At the r2SCAN+rVV10 level, the reaction Si2H6(g) → SiH3* + SiH3* (dissociative adsorption) at the two atoms of one dimer (bare As and bare As) on clean (001) surface of GaAs in the c(4×4)β structure (central dimer of the block, 1.28 nm² surface cell) shows a TS bond distance Si-As, shorter of the two bonds formed in the reaction of 2.46 angstrom, a TS bond distance Si-As, longer of the two bonds formed in the reaction of 2.89 angstrom, a TS bond length of the Si–Si bond that is cleaved of 2.83 angstrom and a lower limit of the transition-state imaginary frequency of 236 cm-1.